Computed values

a-Hf2Si2O5N2, reaction Hf-O + NH3 → Hf-NH2 + H-O of one molecule with one Hf-O bond, a single 1.96 Å bond, picked for its low product energy, between the attacked Hf (bound to 6 O) and the leaving O (bound to 2 Hf, bond angle 147°) by PBE0-D3(BJ) on r2SCAN+rVV10 geometries (remark: the same calculation in r2SCAN+rVV10 missed its lab check on reaction energies; a learned potential made the glass; other bonds change too; the search is unsure in glasses with a metal; the attacked bond doesn't fully break) → reaction energy relative to the gas-phase molecule and the pristine glass (negative = exothermic) -1.55 eV
amorphous In-Ga-Zn oxide (In:Ga:Zn = 2:1:3), Zn atom (with a share of the trapped electrons; neighbours O at 1.97, 2.00 and 2.01 Å; nearest metal In at 2.65 Å; 2.88 Å from the defect) at an O vacancy holding one H (charge -1; as H on metal; the missing O was bonded to 1 Ga and 3 Zn; nearest metals Ga at 1.8 Å, Zn at 1.9 Å, Zn at 2.5 Å, Zn at 2.9 Å and Zn at 3.3 Å) by LAK on r2SCAN geometries (remark: such values missed their lab check; a learned potential made the glass; it may ionize in a larger cell; metals trap two of the electrons, and in HSE06 such forms are almost never as stable as charge +1) → zinc-67 quadrupolar coupling C_Q 31.8 MHz, quadrupolar asymmetry parameter η_Q 0.16
H interstitial close to the Si(111)/SiO2 interface, site in a-SiO2 at 0.1 Å from interface no. 1, coordinated by 2 Si in the +1 state and by 1 Si in the -1 state by HSE (remark: one site in one model; a metastable level; this method missed its lab check) → ε(+1/0) − E_VBM, Si 0.71 eV, (+1/0) charge transition level below the CBM of Si 0.42 eV, defect level (+1/0) above E_V of a-SiO2 4.21 eV, trap depth below the conduction band of amorphous SiO2, +1/0 transition 3.26 eV
Ti substituting for Si at the coincidence interface of C54 TiSi2(001) with N-terminated wurtzite AlN(000-1), 1 antisite per 0.79 nm², 4:9 surface-cell coincidence, twist 0.1°, AlN strain 2.5% and 1.9%, axes set so that a < b < c by GGA-PBEsol (remark: not checked against measurements; an idealized interface, with no sites tried inside the AlN) → minimum segregation energy over all sites, relative to a substitutional site in bulk TiSi2 (negative if bound) -2.27 eV